[PBEsol] double perovskite Ba2ScTaO6 [Fm-3m]: E_f = -3.3 eV atom⁻¹
[rSCAN] SrPd₂Ge₂ [I4/mmm] (remark: doubtful: it includes the strain energy of another functional's geometry): E_f = -0.7 eV atom⁻¹
[PET-OMat-S (machine-learned potential)] Hf₂Si₃N₅ [I4/mmm]: E_f = -0.6 eV atom⁻¹
[r2SCAN] InGaSbAs [R3m]: E_f = -0.2 eV atom⁻¹
[PBEsol] TaNb3N4 [Pmm2]: E_f = -1.1 eV atom⁻¹
[LDA] L12 Ag₃In (remark: doubtful: it includes the strain energy of another functional's geometry): E_f = 0.0 eV atom⁻¹
[PBEsol] ScGe2BiO6 [Amm2]: E_f = -1.6 eV atom⁻¹
[PBE+rVV10L] Ti₄Co₇Ge₆ [Im3̄m] (remark: doubtful: it includes the strain energy of another functional's geometry): E_f = -0.5 eV atom⁻¹